Calculated properties

| Compound | Symmetry | System | Functional | Remark | Result |
|---|---|---|---|---|---|
| CO on Ir(100) | - | - | rev-vdW-DF2 | - | minimum adsorbate–surface C–Ir distance 1.86 Å; d_C–O of the adsorbed species 1.16 Å |
| B migration toward the Al/Ru-terminated (110) face of RuAl from just beneath it | - | from the preferred subsurface site in the top 2.15 Å to the preferred adsorption site, at 1.3 B atoms per nm² | rev-vdW-DF2 + harmonic transition-state theory | not checked against measurements | decadic logarithm of the 200 °C rate coefficient in s⁻¹ 9.8; decadic logarithm of the 300 °C rate coefficient in s⁻¹ 10.3; decadic logarithm of the 400 °C rate coefficient in s⁻¹ 10.8 |
| HfZrO4 | #7 | (La_Hf + F_O) complex, polar orthorhombic phase, Hf and Zr in alternate (001) planes, charge +1, spin 1/2, on the O site with 1 Hf and 2 Zr at a mean 2.11 Å, about C1 symmetry, nucleus: O with 2 Hf at 2.03 to 2.15 Å and 1 Zr at 2.16 Å, 4.55 Å from the atom with the most spin | r²SCAN on HSE06 geometries | a lower, rearranged state exists | e²qQ/h for ¹⁷O 1.18 MHz; integrated spin magnetization in the atom's Voronoi volume 0.030 electrons |
| amorphous oxide of In and Zn in the atomic ratio 5:1 | - | O atom (bonded to 2 In and 2 Zn; 2.67 Å from the defect) at an O vacancy (charge 0; the missing O was bonded to 3 In and 1 Zn; nearest metals In at 2.1 Å, Zn at 2.1 Å, In at 2.1 Å, In at 2.4 Å and In at 3.8 Å) | r2SCAN | not checked against measurements; a learned potential made the glass; it may ionize in a larger cell; with the core hole its sign may differ | initial-state chemical shift of the O 1s binding energy from its mean in the defect-free film 0.85 eV; ΔEB(O 1s, initial state) with respect to the same site in the defect-free cell 0.36 eV |
| perovskite BaTiO3 with 1 Bi and 1 Na both substituting for Ba per 8 formula units | - | most stable configuration found, fully relaxed, monoclinic Cm, pseudocubic a ≤ b ≤ c | PBEsol on r²SCAN+rVV10 geometries | not checked against measurements; functionals give different space groups | avg. Na Born effective charge (BEC, aa component) 1.16 e; bb component of the Born effective charge tensor averaged over Na sites 1.16 e; mean sodium Born dynamical charge along c 1.29 e; avg. Ti Born effective charge (BEC, aa component) 6.59 e; bb component of the Born effective charge tensor averaged over Ti sites 6.59 e; mean titanium Born dynamical charge along c 5.21 e |
| hexagonal La2O3 | #164 | (N_O + Al_La) complex, charge state +4, 4-fold coordinated O site, C1 symmetry | r2SCAN | - | mean N–O distance (defect N to 2 O neighbours) 1.353 Å; mean Al–O distance (defect Al to 3 O neighbours) 1.763 Å; total magnetic moment (spin contribution) 1 Bohr magnetons |
| a Si vacancy near the interface of SiO2 on Si0.75Ge0.25(110) strained to Si | - | 0.8 Å into the Si0.75Ge0.25 from interface 1, at a site bonded to 1 O + 3 Si | HISS | one site in one model; includes a wider rearrangement of the stack; a charge may be bound only by the small cell; the same calculation in HSE06 missed its lab check | spacing of the (q/q−1) and (q+1/q) charge transition levels, U_eff = ε(q/q−1) − ε(q+1/q), at q = 0 0.70 eV; spacing of the (q/q−1) and (q+1/q) charge transition levels, U_eff = ε(q/q−1) − ε(q+1/q), at q = -1 0.78 eV |
| hexagonal GaN | - | (Fe_Ga + Be_Ga) complex, energetically preferred configuration in each charge state | HSE06 | its two charges lie on unlike sites or axes; a charge isn't stable at this strain; not checked against measurements | thermodynamic transition level ε(+1/0) relative to the valence band maximum under +2% biaxial strain in the (001) plane -0.304 eV; CTL (+1/0) from the valence band edge at +1% strain, [100] uniaxial loading, most favourable orientation -0.036 eV |
| amorphous In-Ga-Zn oxide (In:Ga:Zn = 1:4:1) | - | Ga atom (bonded to 4 O; 3.45 Å from the defect) at an O vacancy (charge +2; the missing O was bonded to 2 Ga and 1 Zn; nearest metals Ga at 2.3 Å, Zn at 2.4 Å, Ga at 2.6 Å, Ga at 3.5 Å and Ga at 3.6 Å) | r2SCAN | not checked against measurements; a learned potential made the glass; without the cell's charged background, about 0.2 eV higher per unit of positive charge; with the core hole its sign may differ | initial-state chemical shift of the Ga 1s binding energy from its mean in the defect-free film 0.00 eV; ΔEB(Ga 1s, initial state) with respect to the same site in the defect-free cell 0.09 eV |
| aqueous [VO(NH3)(OH)(H2O)3]⁺ | - | octahedral, doublet | ωB97M-V/SMD//B3LYP-D4 with 12 explicit outer waters | - | total charge on the outer waters from IAO population analysis 0.30 e |
| a single Pt adatom on monolayer WS2 under 3% of biaxial tension | - | - | r²SCAN+rVV10 | this method missed its lab check on metal adatoms | ΔE_ads from the free atom (negative = exothermic) -3.010 eV |
| InN (hexagonal, P63mc) with 6.25% S occupancy on the N site (2.0×10²¹ cm⁻³) | - | neutral dopants in a periodic supercell, undoped r2SCAN lattice parameters, without SOC | HSE06 on r²SCAN geometries | not checked against measurements | dopant-induced VB edge shift (host-core reference) -0.098 eV; valence-band-edge spectral weight after doping 93 %; S character at the top of the valence band 1.5 %; dopant-induced CB edge shift (host-core reference) -0.184 eV; band-unfolding weight of the CBM state 96 %; projection of the CBM state onto S 1.7 % |
| interstitial H atom near the interface of a HfSiO4 layer on Si(001) | - | 0.1 Å into the Si from interface 2, the lower (001) face of Si against HfSiO4, bonded to 1 O at charge +1, bonded to 1 Si at charge -1, Fermi level at the VBM of Si, against H2 molecules | r2SCAN | one site in one model; not checked against measurements | E_f (q = +1) 0.68 eV |
| rutile GeO2 | #136 | Mn_Ge, total magnetization (μB): 3 for q = 0, 4 for q = -1 | HISS | such barriers missed their lab check, and real ones can be far lower | Eb,n (classical, CC diagram, q = 0 before capture) 0.21 eV; Marcus activation energy for electron capture by the defect in charge state 0 0.25 eV; height of the crossing point above the initial-state minimum in the configuration coordinate diagram, hole capture at q = -1 0.51 eV; Marcus barrier for hole capture in charge state -1 0.39 eV |
| amorphous InGaZnO_x (In/Ga/Zn molar ratio 4/1/1) | - | O atom (bonded to 1 In, 1 Ga and 1 Zn; 3.91 Å from the defect) at interstitial H (charge +1; as a hydroxyl; nearest metals Zn at 2.5 Å, In at 2.6 Å, In at 2.6 Å, In at 3.3 Å and Zn at 3.4 Å) | HSE06 on r²SCAN geometries | such values missed their lab check; a learned potential made the glass | electric quadrupole coupling constant C_Q of the O-17 nucleus 4.79 MHz |
| TaN (WC-type), (11-21) twin boundary, Si on Ta site | - | on the Ta site under the strongest compression, 1 solute/0.66 nm² | r2SCAN | not checked against measurements | segregation energy from substitutional solution in the TaN bulk (negative when the solute is bound) -0.04 eV |